Calculations on C24H26N8 (P-1) with r²SCAN+rVV10 shifted to the HSE06 gap yield a direct-transition absorption onset at α = 1 × 10⁴ cm⁻¹ of 3.85 eV, a theoretical optical absorption onset relative to Eg of 0.12 eV, a direct-transition absorption onset at α = 10 × 10⁴ cm⁻¹ of 4.43 eV, an absorption coefficient at 589 nm from direct transitions of 0.00 per μm and an ideal PCE at 0.5 μm absorber thickness (direct transitions only) of 0.2 %.
Calculations on B6In4O15 (R3) with r2SCAN yield a ΔE(VB1–VB2) of 0.25 eV.
With r2SCAN, we obtain for AuCuPdPt (P4mm) a CIELAB lightness L* of 83, an a* value of 1, a b* of 5 and a C* of 6.
With r²SCAN+U, we obtain for CoMn2O12P3 (P-1) a stiffness coefficient c11 of 244 GPa, a stiffness coefficient c12 of 111 GPa, a stiffness coefficient c13 of 103 GPa, a stiffness coefficient c22 of 256 GPa, a stiffness coefficient c23 of 101 GPa and a stiffness coefficient c33 of 206 GPa.